Simulation summary

aqueous cleavage of the Si-O bond of Si(OH)-O at a corner of the cube Si8O12, whose other corners bear H (a cluster model of SiO2) by OH⁻, 3 further explicit waters, etchant at 1 mol/L, associative path by LC-ωPBE-D3(BJ)/SMD//B3LYP-D4 (remark: this method missed its lab check) -> ΔGRC relative to isolated reactants (T = 25 °C) -17.3 kJ mol⁻¹, free energy of TS1 (Si–O formation with H transfer) relative to the isolated reactants at 25 °C 54.3 kJ mol⁻¹, Gibbs free energy change for forming the intermediate adduct from the separated reactants at 25 °C 11.1 kJ mol⁻¹, Gibbs free energy of TS2 (Si–O bond cleavage) relative to the separated reactants at 25 °C 34.9 kJ mol⁻¹, G_rel of the product complex (25 °C, reference: infinitely separated reactants) -18.8 kJ mol⁻¹
a-InGaZnO4 at a low density of 5.24 g/cm³, O atom (bonded to 1 In, 1 Ga and 1 Zn at 1.82 to 2.05 Å) (the lower in coupling of 2 such), defect-free, quenched sample 5 by r2SCAN with semicore states (remark: such values missed their lab check; a learned potential made the glass; the sign means little, as η is near 1) -> oxygen-17 quadrupolar coupling C_Q -4.18 MHz
an O vacancy with added N near the interface of amorphous Al2O3 on amorphous InGaZnO4, 6.4 Å into the amorphous InGaZnO4 from interface 1 by TASK (remark: one site in one model; a metastable level in HSE06; the glass itself may hold the carrier; the same calculation in HSE06 missed its lab check) -> 0/-1 CTL referenced to the VBM of amorphous InGaZnO4 0.54 eV
Ge-substituted Pca2₁ ZrO2, 6.25% of cation sites, stress-free, one quasi-random Zr30Ge2O64 cell, single domain, axis 1 the long one and 3 along the polarization as counted from fluorite by r²SCAN (remark: not checked against measurements) -> C44 76 GPa, C55 52 GPa, C66 92 GPa